DFT results

compound  space group  case  method  remark  result
Ga3AlAs4  Cm  (010) surface, 8.1 Å film  SCAN  doubtful: it includes the strain energy of another functional's geometry  specific surface energy 0.65 J m⁻²
InSb7  Im-3m  -  r2SCAN meta-GGA  doubtful: the cell and its end members may not have kept one structure  ΔH_mix from the I4/mmm end members In and Sb -10.81 meV per atom
BiSbBr6  C2  -  vdW-DF-cx  -  effective mass of electrons 0.63 m₀
ZrTiGe2Si2  C2  (100) surface, 6.6 Å film  r2SCAN meta-GGA  -  vacuum work function 4.12 eV
CaZn4Cu  Cmmm  -  MACE-MPA-0 (machine-learned potential)  -  average volume per atom 17.3 Å³/atom
Cd2Hg2SeTe3  P3m1  (11-20) surface, 4.5 Å film  DFT (PBEsol)  -  specific surface energy 0.16 J m⁻²
rock-salt niobium(IV) carbide  -  neutral carbon-site vacancy, 54-atom cell  DFT (PBEsol)  -  electronic density of states near the Fermi level (within about 0.4 eV) 0.390 states/eV per atom
Mo6IrCu  P4/mmm  neutral Ir-on-Mo antisite (next to 4 Cu and 8 Mo), 32-atom cell  LDA (VWN)  -  electronic density of states near the Fermi level (within about 0.4 eV) 0.850 states/eV per atom